| Crystal | System | Theory | Remark | Result |
|---|---|---|---|---|
| BaTiO$_{3}$ (perovskite, 8 f.u. cell, 1 Y in place of Ba, 1 Al in place of Ti) | unstressed Cm phase, single quasi-random configuration, pseudocubic frame with a ≤ b ≤ c | PBEsol on r2SCAN+rVV10 geometries | not checked against measurements | mean Born effective charge of Ti along a 6.53 e; mean Born effective charge of Ti along b 6.53 e; mean Born effective charge of Ti along c 5.84 e; mean Born effective charge of Al along a 3.94 e; mean Born effective charge of Al along b 3.94 e; mean Born effective charge of Al along c 4.01 e |
| CaTiO$_{3}$ (perovskite, 8 f.u.) with In-for-Ti substitution (×2) and O vacancy (×1) | lowest-energy configuration found, zero stress, space group P1, pseudocubic axes with a ≤ b ≤ c | PBEsol on r2SCAN+rVV10 geometries | not checked against measurements | mean Born effective charge of Ti along a 6.18 e; mean Born effective charge of Ti along b 5.78 e; mean Born effective charge of Ti along c 5.80 e; mean Born effective charge of O along a -2.78 e; mean Born effective charge of O along b -2.66 e; mean Born effective charge of O along c -2.71 e |